Calculated properties

According to r2SCAN+D3(BJ)-ATM, K₄BeP₂ (112̄0) (space group R3̄m) (11.0-Å-thick slab) has an electron affinity of 1.69 eV.
At the rVV10 level, Ta₂WSe₂Te₄ (space group P3m1) shows a DOS within ~0.4 eV of EF of 0.602 states/eV per atom.
According to HISS, a neutral oxygen self-interstitial (Oᵢ) in PbFe₂HfO₆ (space group Amm2) (supercell of 30 atoms) (remark: not the ground state) has a computed largest energy gap near the Fermi level of 2.366 eV, a computed energy gap between occupied and unoccupied states of 2.366 eV, a total magnetization of the cell of 30 μ_B and a largest local magnetic moment (spin contribution) of 4.033 μ_B.
According to AM05, Ba₇GaBi₂O₂ (001) (space group I4/mmm) (14.4-Å-thick slab) has a DOS within ~0.2 eV of EF of 0.596 states/eV per atom.